Relaxed structures from a DFT study of Mo on Si's site at the 90° Shockley partial in Si (Fd-3m)

They can include metastable forms and reference structures, such as a clean host or a free molecule. Learned potentials proposed many of the starting structures, and made any amorphous part.

The defect in the dipole's cell (MoSi575, charge -2), relaxed in r2SCAN:
576
Lattice="18.8602 -18.9094 0.0129 21.0645 18.9094 -0.0214 0 0 15.3992" pbc="T T T"
Si 19.625 -16.155 0.018
Si 21.814 -15.352 0.02
Si 15.04 -13.032 0.014
Si 21.731 -12.994 0.015
Si 17.265 -12.223 0.017
Si 23.916 -12.162 0.012
Si 10.542 -9.885 0.022
Si 17.252 -9.854 0.014
Si 23.9 -9.82 0.008
Si 19.48 -9.061 0.012
Si 19.525 -6.699 0.012
Si 8.258 -5.887 0.014
Si 15.071 -5.904 0.008
Si 21.754 -5.904 0.007
Si 28.348 -5.92 0.008
Si 28.438 -3.584 0.014
Si 8.184 -3.513 0.002
Si 15.175 -3.537 0.007
Si 21.876 -3.546 0.009
Si 3.673 -2.759 0.021
Si 17.452 -2.762 0.008
Si 24.113 -2.75 -0.004
Si 17.754 -0.413 0.016
Si 1.069 0.391 0.027
Si 19.997 0.39 0.002
Si 33.929 2.647 -0.01
Si 20.266 2.741 0.011
Si 27.001 2.711 0.011
Si 7.334 2.79 0.003
Si 13.742 2.89 0.017
Si 29.308 3.406 0.016
Si 22.515 3.536 0.015
Si 36.152 3.505 -0.001
Si 15.952 3.6 0.008
Si 29.348 5.804 0.036
Si 16.013 5.936 0.006
Si 22.62 5.896 0.01
Si 31.592 6.62 0.004
Si 18.225 6.703 0.004
Si 24.864 6.673 0.017
Si 18.246 9.049 0
Si 24.891 9.04 0.009
Si 13.843 9.836 0.015
Si 20.454 9.844 -0.001
Si 27.127 9.825 0.019
Si 13.813 12.171 0.031
Si 20.417 12.2 -0.008
Si 27.1 12.201 0.004
Si 22.626 12.992 -0.005
Si 22.529 15.351 -0.01
Si 3.337 -0.4 0.082
Si 7.625 0.427 0.074
Si 13.351 0.608 0.267
Si 31.427 -0.325 0.942
Si 11.136 0.613 1.258
Si 11.723 -3.43 1.809
Si 33.557 -0.604 1.811
Si 10.574 2.865 1.761
Si 16.291 -16.157 1.929
Si 18.497 -15.356 1.941
Si 18.409 -12.997 1.938
Si 25.022 -12.956 1.922
Si 13.883 -12.269 1.941
Si 20.618 -12.203 1.937
Si 13.888 -9.875 1.933
Si 20.595 -9.846 1.934
Si 27.192 -9.807 1.901
Si 16.128 -9.071 1.941
Si 29.411 -9.076 1.917
Si 9.427 -9.049 1.947
Si 22.804 -9.042 1.933
Si 29.411 -6.752 1.914
Si 16.17 -6.693 1.943
Si 22.843 -6.691 1.932
Si 9.434 -6.643 1.934
Si 18.419 -5.912 1.939
Si 25.059 -5.903 1.92
Si 31.56 -5.859 1.93
Si 11.687 -5.83 1.873
Si 25.164 -3.55 1.924
Si 4.83 -3.535 1.949
Si 18.532 -3.548 1.943
Si 31.498 -3.474 1.876
Si 33.755 -2.92 1.914
Si 20.786 -2.756 1.933
Si 27.384 -2.785 1.934
Si 14.063 -2.707 1.912
Si 21.052 -0.403 1.933
Si 27.637 -0.426 1.921
Si 23.317 0.39 1.898
Si 37.664 0.389 1.879
Si 16.969 2.747 1.936
Si 23.614 2.741 1.94
Si 4.067 2.761 1.935
Si 32.705 3.359 1.93
Si 19.196 3.537 1.938
Si 25.899 3.498 1.946
Si 6.219 3.61 1.906
Si 12.709 3.727 1.921
Si 32.709 5.779 1.928
Si 19.299 5.892 1.929
Si 25.982 5.872 1.942
Si 12.731 6.035 1.926
Si 14.947 6.738 1.929
Si 21.522 6.691 1.932
Si 8.34 6.777 1.86
Si 28.261 9.026 1.946
Si 14.948 9.067 1.929
Si 21.555 9.051 1.926
Si 17.151 9.841 1.923
Si 23.779 9.844 1.93
Si 17.113 12.183 1.913
Si 23.752 12.209 1.924
Si 19.303 12.987 1.915
Si 25.976 13.008 1.928
Si 19.203 15.339 1.902
Si 21.388 16.142 1.911
Si 21.048 18.5 1.91
Si 7.055 -2.707 1.958
Si 14.535 -0.378 2.012
Si 4.47 0.414 2.002
Si 16.757 0.393 1.965
Si 30.348 2.666 2.03
Si 28.245 6.629 1.967
Si 6.784 -0.341 2.109
Si 29.808 0.373 2.436
Si 11.235 -0.345 3.468
Si 9.462 3.685 3.695
Si 26.091 -9.063 3.835
Si 26.101 -6.734 3.845
Si 12.794 -6.638 3.829
Si 28.315 -6.023 3.839
Si 24.094 -2.759 3.849
Si 10.661 -2.652 3.757
Si 24.317 -0.404 3.849
Si 36.639 -0.411 3.821
Si 1.078 0.4 3.839
Si 26.541 0.36 3.821
Si 34.379 0.372 3.774
Si 33.984 2.72 3.837
Si 13.684 2.779 3.828
Si 36.207 3.534 3.838
Si 15.993 5.894 3.848
Si 9.447 6.011 3.761
Si 11.64 6.777 3.846
Si 18.238 9.028 3.842
Si 11.637 9.098 3.845
Si 20.445 9.833 3.849
Si 13.841 9.864 3.834
Si 13.81 12.207 3.822
Si 20.411 12.19 3.839
Si 16.019 12.943 3.85
Si 22.617 12.985 3.845
Si 22.516 15.342 3.836
Si 18.106 16.14 3.831
Si 19.629 -16.149 3.867
Si 21.817 -15.346 3.87
Si 15.061 -13.011 3.862
Si 21.726 -12.994 3.863
Si 17.284 -12.216 3.864
Si 23.919 -12.194 3.857
Si 10.544 -9.878 3.868
Si 17.262 -9.851 3.862
Si 23.891 -9.849 3.854
Si 19.487 -9.062 3.86
Si 12.774 -9.039 3.851
Si 19.528 -6.702 3.859
Si 15.058 -5.876 3.867
Si 21.753 -5.905 3.857
Si 8.321 -5.805 3.868
Si 28.344 -3.712 3.853
Si 21.865 -3.55 3.856
Si 34.817 -3.632 3.864
Si 15.136 -3.499 3.873
Si 8.309 -3.39 3.858
Si 3.65 -2.764 3.863
Si 30.476 -2.826 3.942
Si 17.433 -2.749 3.871
Si 3.317 -0.405 3.867
Si 17.73 -0.399 3.93
Si 13.435 0.42 3.906
Si 20 0.39 3.89
Si 20.27 2.742 3.865
Si 26.986 2.698 3.898
Si 7.288 2.893 3.858
Si 15.903 3.543 3.856
Si 22.518 3.537 3.862
Si 29.345 5.832 3.929
Si 22.626 5.901 3.857
Si 31.603 6.628 3.86
Si 18.209 6.678 3.851
Si 24.871 6.687 3.859
Si 24.906 9.062 3.854
Si 27.146 9.864 3.86
Si 27.142 12.255 3.851
Si 29.317 3.438 3.986
Si 7.694 0.602 4.127
Si 29.878 -0.617 4.596
Si 9.901 0.605 5.125
Si 27.688 -0.609 5.601
Si 10.439 2.85 5.627
Si 11.714 -3.438 5.743
Si 33.446 -0.435 5.73
Si 37.734 0.401 5.741
Si 8.351 6.749 5.712
Si 14.931 9.04 5.749
Si 16.293 -16.154 5.795
Si 18.499 -15.359 5.798
Si 18.408 -13 5.794
Si 25.016 -12.945 5.796
Si 13.937 -12.212 5.79
Si 20.616 -12.21 5.792
Si 20.587 -9.854 5.789
Si 13.914 -9.836 5.776
Si 27.193 -9.827 5.755
Si 9.428 -9.05 5.795
Si 16.15 -9.052 5.786
Si 22.795 -9.06 5.781
Si 29.399 -9.061 5.783
Si 16.186 -6.684 5.783
Si 22.823 -6.714 5.784
Si 29.4 -6.738 5.785
Si 9.433 -6.649 5.79
Si 31.606 -5.996 5.795
Si 18.432 -5.908 5.785
Si 25.034 -5.943 5.775
Si 11.683 -5.836 5.768
Si 31.579 -3.673 5.811
Si 25.1 -3.608 5.783
Si 4.811 -3.547 5.782
Si 18.546 -3.549 5.786
Si 27.309 -2.9 5.772
Si 20.799 -2.754 5.787
Si 33.713 -2.803 5.764
Si 7.023 -2.708 5.774
Si 14.025 -2.701 5.822
Si 21.082 -0.404 5.806
Si 4.296 0.404 5.828
Si 23.323 0.399 5.799
Si 16.954 2.742 5.787
Si 4.064 2.77 5.786
Si 23.602 2.75 5.795
Si 19.189 3.53 5.786
Si 25.875 3.524 5.8
Si 32.857 3.507 5.8
Si 6.224 3.628 5.802
Si 12.654 3.582 5.753
Si 12.699 5.929 5.756
Si 19.295 5.889 5.778
Si 25.969 5.892 5.792
Si 32.779 5.88 5.784
Si 14.911 6.697 5.76
Si 21.521 6.683 5.781
Si 28.222 6.676 5.818
Si 21.552 9.045 5.775
Si 28.251 9.058 5.794
Si 17.145 9.804 5.766
Si 23.776 9.835 5.779
Si 17.123 12.142 5.757
Si 23.745 12.201 5.771
Si 19.306 12.98 5.762
Si 25.966 12.999 5.772
Si 19.22 15.338 5.754
Si 21.405 16.143 5.765
Si 21.12 18.509 5.763
Si 6.512 -0.374 5.887
Si 16.603 0.399 5.858
Si 30.632 2.688 5.89
Si 14.275 -0.339 5.953
Si 31.267 0.382 6.146
Si 9.809 -0.375 7.311
Si 10.408 -2.683 7.599
Si 26.786 0.334 7.618
Si 34.508 0.357 7.644
Si 9.457 3.674 7.588
Si 9.436 5.997 7.639
Si 19.624 -16.154 7.73
Si 21.814 -15.352 7.726
Si 15.063 -13.006 7.724
Si 21.73 -12.994 7.719
Si 17.284 -12.209 7.723
Si 23.916 -12.163 7.714
Si 10.546 -9.868 7.723
Si 17.261 -9.842 7.718
Si 23.898 -9.821 7.709
Si 12.784 -9.057 7.704
Si 19.487 -9.055 7.715
Si 26.106 -9.038 7.683
Si 12.817 -6.671 7.68
Si 19.527 -6.693 7.716
Si 26.134 -6.698 7.699
Si 8.257 -5.885 7.714
Si 15.075 -5.9 7.711
Si 21.757 -5.901 7.713
Si 28.348 -5.935 7.713
Si 28.399 -3.591 7.726
Si 34.827 -3.647 7.657
Si 8.183 -3.511 7.701
Si 15.178 -3.533 7.71
Si 21.872 -3.541 7.719
Si 3.673 -2.758 7.725
Si 17.456 -2.759 7.713
Si 24.11 -2.751 7.713
Si 17.763 -0.41 7.727
Si 24.47 -0.406 7.678
Si 36.72 -0.417 7.675
Si 20.012 0.388 7.723
Si 20.265 2.741 7.715
Si 27.025 2.699 7.691
Si 34.003 2.697 7.733
Si 7.331 2.79 7.702
Si 13.74 2.89 7.715
Si 22.513 3.535 7.721
Si 36.212 3.537 7.717
Si 15.949 3.604 7.702
Si 29.354 5.837 7.724
Si 16.009 5.941 7.693
Si 22.617 5.895 7.712
Si 31.606 6.64 7.71
Si 11.641 6.741 7.677
Si 18.224 6.7 7.701
Si 24.861 6.674 7.72
Si 18.246 9.045 7.697
Si 24.889 9.043 7.709
Si 11.64 9.064 7.681
Si 13.858 9.795 7.685
Si 20.452 9.844 7.698
Si 27.122 9.838 7.718
Si 13.846 12.115 7.687
Si 20.416 12.2 7.693
Si 27.097 12.21 7.703
Si 16.03 12.926 7.67
Si 22.625 12.994 7.698
Si 22.529 15.353 7.697
Si 18.115 16.128 7.675
Si 30.618 -2.873 7.783
Si 3.336 -0.399 7.798
Si 1.066 0.392 7.76
Si 7.622 0.426 7.773
Si 29.335 3.441 7.75
Si 13.35 0.607 7.966
Si 31.178 -0.633 8.28
Si 11.133 0.612 8.956
Si 33.327 -0.633 9.397
Si 11.722 -3.428 9.509
Si 10.573 2.863 9.459
Si 18.407 -13 9.648
Si 25.019 -12.961 9.625
Si 13.886 -12.265 9.648
Si 20.617 -12.205 9.642
Si 13.89 -9.871 9.637
Si 20.596 -9.847 9.638
Si 27.185 -9.821 9.604
Si 16.13 -9.069 9.645
Si 29.4 -9.094 9.621
Si 22.806 -9.042 9.637
Si 29.403 -6.774 9.627
Si 16.173 -6.691 9.647
Si 22.847 -6.69 9.637
Si 9.434 -6.641 9.634
Si 31.623 -6.096 9.645
Si 18.422 -5.91 9.643
Si 25.064 -5.903 9.628
Si 11.688 -5.828 9.574
Si 31.637 -3.799 9.647
Si 25.172 -3.55 9.639
Si 18.536 -3.544 9.649
Si 33.774 -2.925 9.598
Si 20.792 -2.752 9.644
Si 14.062 -2.705 9.613
Si 21.097 -0.402 9.648
Si 23.388 0.381 9.633
Si 23.63 2.736 9.635
Si 4.067 2.759 9.639
Si 16.965 2.755 9.636
Si 19.194 3.539 9.639
Si 25.917 3.483 9.645
Si 6.218 3.606 9.608
Si 12.707 3.726 9.62
Si 32.712 5.79 9.634
Si 19.296 5.894 9.63
Si 25.988 5.862 9.635
Si 12.731 6.033 9.624
Si 14.949 6.729 9.624
Si 21.52 6.691 9.634
Si 8.336 6.766 9.561
Si 28.259 9.034 9.637
Si 14.954 9.053 9.623
Si 21.552 9.051 9.627
Si 17.152 9.835 9.619
Si 23.777 9.843 9.63
Si 17.114 12.176 9.616
Si 23.751 12.208 9.625
Si 19.302 12.983 9.618
Si 25.975 13.008 9.631
Si 19.2 15.335 9.615
Si 21.385 16.14 9.62
Si 16.29 -16.165 9.665
Si 18.496 -15.359 9.656
Si 9.428 -9.045 9.65
Si 4.829 -3.536 9.653
Si 27.395 -2.779 9.663
Si 7.055 -2.708 9.66
Si 14.535 -0.376 9.713
Si 27.662 -0.427 9.657
Si 4.475 0.412 9.71
Si 16.754 0.399 9.667
Si 37.638 0.377 9.665
Si 30.367 2.67 9.74
Si 32.718 3.372 9.652
Si 28.245 6.64 9.663
Si 21.035 18.496 9.651
Si 6.788 -0.341 9.811
Si 29.885 0.342 9.908
Si 11.234 -0.345 11.166
Si 9.463 3.68 11.395
Si 26.102 -9.048 11.537
Si 26.128 -6.712 11.55
Si 12.794 -6.64 11.53
Si 10.66 -2.652 11.457
Si 36.451 -0.443 11.538
Si 34.062 0.25 11.533
Si 13.683 2.78 11.528
Si 9.445 6.004 11.462
Si 11.638 6.768 11.546
Si 18.234 9.03 11.545
Si 11.636 9.086 11.549
Si 20.407 12.188 11.544
Si 16.015 12.938 11.546
Si 22.615 12.981 11.547
Si 22.512 15.338 11.541
Si 18.085 16.134 11.538
Si 19.632 -16.151 11.576
Si 21.82 -15.344 11.575
Si 15.032 -13.046 11.571
Si 21.73 -12.991 11.566
Si 17.26 -12.235 11.569
Si 23.923 -12.187 11.559
Si 10.544 -9.882 11.57
Si 17.253 -9.865 11.565
Si 23.9 -9.84 11.557
Si 19.481 -9.069 11.562
Si 12.771 -9.041 11.554
Si 19.53 -6.706 11.561
Si 28.342 -5.975 11.551
Si 15.056 -5.876 11.568
Si 21.757 -5.903 11.561
Si 8.321 -5.808 11.569
Si 28.411 -3.647 11.578
Si 34.801 -3.635 11.576
Si 15.135 -3.498 11.574
Si 21.88 -3.547 11.561
Si 8.309 -3.392 11.558
Si 30.637 -2.947 11.56
Si 3.648 -2.769 11.567
Si 24.113 -2.75 11.563
Si 17.43 -2.746 11.572
Si 3.323 -0.409 11.574
Si 17.734 -0.396 11.627
Si 24.437 -0.407 11.585
Si 26.714 0.34 11.649
Si 1.087 0.398 11.553
Si 13.433 0.422 11.604
Si 20.01 0.39 11.587
Si 33.909 2.643 11.576
Si 20.277 2.743 11.562
Si 27.012 2.698 11.594
Si 7.289 2.889 11.559
Si 22.528 3.534 11.558
Si 36.145 3.489 11.552
Si 15.9 3.55 11.558
Si 29.347 5.824 11.604
Si 15.99 5.902 11.555
Si 22.629 5.899 11.554
Si 31.596 6.625 11.566
Si 18.207 6.681 11.553
Si 24.876 6.68 11.556
Si 24.908 9.056 11.551
Si 13.858 9.798 11.556
Si 20.442 9.832 11.55
Si 27.148 9.857 11.56
Si 13.841 12.113 11.574
Si 27.143 12.249 11.55
Si 29.316 3.439 11.712
Si 7.701 0.6 11.827
Si 30.475 -0.649 11.966
Si 9.905 0.605 12.827
Si 10.441 2.85 13.329
Si 11.713 -3.439 13.442
Si 37.666 0.376 13.403
Si 8.35 6.745 13.412
Si 21.08 18.503 13.444
Si 16.267 -16.174 13.492
Si 18.479 -15.369 13.496
Si 18.399 -13.008 13.493
Si 25.017 -12.947 13.496
Si 13.887 -12.253 13.49
Si 20.611 -12.211 13.491
Si 13.896 -9.866 13.476
Si 20.59 -9.853 13.488
Si 27.191 -9.832 13.456
Si 9.426 -9.056 13.496
Si 16.133 -9.068 13.485
Si 22.8 -9.05 13.48
Si 29.393 -9.069 13.482
Si 29.395 -6.75 13.489
Si 9.433 -6.654 13.49
Si 16.179 -6.697 13.481
Si 22.843 -6.7 13.483
Si 31.598 -6.027 13.504
Si 18.426 -5.914 13.483
Si 25.056 -5.91 13.474
Si 11.681 -5.838 13.467
Si 31.581 -3.723 13.539
Si 4.814 -3.553 13.482
Si 18.545 -3.553 13.482
Si 25.17 -3.567 13.476
Si 20.798 -2.756 13.483
Si 27.378 -2.793 13.494
Si 33.687 -2.804 13.465
Si 7.024 -2.711 13.474
Si 14.022 -2.7 13.521
Si 28.019 -0.514 13.463
Si 32.915 -0.533 13.508
Si 21.094 -0.406 13.497
Si 4.31 0.404 13.524
Si 23.341 0.393 13.487
Si 16.955 2.745 13.486
Si 23.611 2.747 13.491
Si 4.069 2.769 13.485
Si 32.685 3.398 13.498
Si 19.191 3.532 13.482
Si 25.883 3.521 13.495
Si 6.227 3.627 13.502
Si 12.655 3.582 13.455
Si 32.73 5.798 13.483
Si 12.699 5.927 13.459
Si 19.295 5.891 13.478
Si 25.975 5.886 13.49
Si 14.912 6.694 13.481
Si 21.523 6.683 13.479
Si 28.232 6.655 13.515
Si 14.931 9.034 13.489
Si 21.553 9.044 13.474
Si 28.255 9.04 13.493
Si 17.142 9.809 13.47
Si 23.779 9.83 13.477
Si 17.113 12.149 13.463
Si 23.747 12.195 13.469
Si 19.298 12.979 13.466
Si 25.968 12.992 13.473
Si 19.205 15.335 13.459
Si 21.392 16.141 13.464
Si 6.521 -0.376 13.586
Si 14.271 -0.338 13.649
Si 16.597 0.402 13.551
Si 30.461 2.395 13.563
Mo 30.435 -0.011 14.211
Si 9.812 -0.376 15.014
Si 34.372 0.305 15.224
Si 10.409 -2.685 15.299
Si 30.524 -2.519 15.263
Si 36.634 -0.425 15.323
Si 26.753 0.359 15.312
Si 9.459 3.676 15.288
Si 9.438 5.999 15.339
Si 12.776 -9.066 15.401
Si 26.105 -9.031 15.38
Si 12.814 -6.678 15.378
Si 26.139 -6.692 15.393
Si 34.8 -3.644 15.357
Si 24.452 -0.405 15.383
Si 11.642 6.743 15.378
Si 11.64 9.066 15.381
Si 16.013 12.935 15.377
Si 18.091 16.129 15.375
